Simulation summary

## an SnS-type monolayer of SnSiSe2 (Si and Se above, Sn and Se below), in a form with the polar displacement turned along the zigzag axis, on the polar form's lattice
r²SCAN+rVV10 results
remark: not checked against measurements; the gap closes away from the polar form, so it's sensitive to the k-mesh
energy measured from that of the polar phase: 655.56 meV per 4-atom cell

## SnS-type monolayer of SnSiTe2 (Si and Te above, Sn and Te below), lowest form kept from a search in a 3×1 cell, on the polar form's lattice, space group P1
r²SCAN+rVV10 results
remark: not checked against measurements; only roughly relaxed, and may have returned to the polar or another known form
energy measured from that of the polar phase: -23.00 meV per 4-atom cell
magnitude of ΔV across it: 0.44 V
thickness t between the top and bottom planes of atoms: 4.93 angstrom

## SnS-type SnGeSSe monolayer with an upper Ge–S sublayer and a lower Sn–Se sublayer, in a form with no polar shift, on the polar form's lattice
DFT (LDA) results
remark: not checked against measurements
energy measured from that of the polar phase: 178.46 meV per 4-atom cell

## an SnS-type monolayer of PbTe, in a form with no polar shift, on the polar form's lattice
DFT (r2SCAN) results
remark: not checked against measurements; it has no polar well
energy measured from that of the polar phase: 0.00 meV per 4-atom cell

## SnS-type monolayer of PbSnSe2 (Sn and Se above, Pb and Se below), in a form with no polar shift, on its own relaxed lattice
DFT-PBEsol results
remark: not checked against measurements
energy measured from that of the polar phase: 0.17 meV per 4-atom cell

## single-layer GeS with the SnS-type structure, at -2% strain along the zigzag axis with the other axis held, in a form that is relaxed from a start with the two planes slid opposite ways, and the metals close together between the chalcogens, on the polar form's lattice
DFT (r2SCAN) results
remark: not checked against measurements
energy measured from that of the polar phase: 109.29 meV per 4-atom cell

## an SnS-type monolayer of Sn2STe (Sn and S above, Sn and Te below), in a form with the polar displacement along the diagonal, on its own relaxed lattice
DFT (r2SCAN) results
remark: not checked against measurements; the gap closes away from the polar form, so it's sensitive to the k-mesh
energy measured from that of the polar phase: 64.02 meV per 4-atom cell

## an SnS-type monolayer of SnS, at +2% strain along the zigzag axis with the other axis held, in a form that is relaxed from a start with the two planes slid opposite ways, and the metals close together between the chalcogens, on the polar form's lattice
r²SCAN+rVV10 results
remark: not checked against measurements
energy measured from that of the polar phase: 392.41 meV per 4-atom cell

## an SnS-type monolayer of Si2SeTe (Si and Se above, Si and Te below), in a form with no polar shift, on the polar form's lattice
DFT-PBEsol results
remark: not checked against measurements; the gap closes away from the polar form, so it's sensitive to the k-mesh; the gap closes, so it's sensitive to the k-mesh
energy measured from that of the polar phase: 74.53 meV per 4-atom cell

## an SnS-type monolayer of SnSiSSe (Si and Se above, Sn and S below), in a form with no polar shift, on the polar form's lattice
HSE06 on r²SCAN+rVV10 geometries results
remark: not checked against measurements
energy measured from that of the polar phase: 647.84 meV per 4-atom cell

## an SnS-type monolayer of Pb2SeTe (Pb and Se above, Pb and Te below), in a form with no polar shift, on its own relaxed lattice
DFT (LDA) results
remark: not checked against measurements; it has no polar well
energy measured from that of the polar phase: 0.02 meV per 4-atom cell

## monolayer Sn2SSe in the SnS structure, Sn and S on top, Sn and Se at the bottom, in a form with no polar shift, on the polar form's lattice
DFT-PBEsol results
remark: not checked against measurements
energy measured from that of the polar phase: 14.28 meV per 4-atom cell

## an SnS-type monolayer of SnGeS2 (Ge and S above, Sn and S below), in a form with the cell's two metals shifted opposite ways, on the polar form's lattice
DFT (r2SCAN) results
remark: not checked against measurements
energy measured from that of the polar phase: 175.49 meV per 4-atom cell